Within r²SCAN, a monolayer of NbOBr$_2$ isostructural with NbOI$_2$ (at -1% biaxial strain, relaxed from a polar start) (remark: not checked against measurements) is found to have a valence band edge referenced to the upper vacuum level of -6.001 eV and an E$_{CBM}$ w.r.t. the vacuum above the top surface of -4.916 eV.